DFT results

When K7Li4Ca4Ag4 (space group I4/mmm) is calculated with r²SCAN, the net magnetic moment μ is 0.00 Bohr magnetons per atom. We ran HSE on LiZr2Te3 (space group R3m) and found that its net magnetic moment μ is 0.02 Bohr magnetons per atom.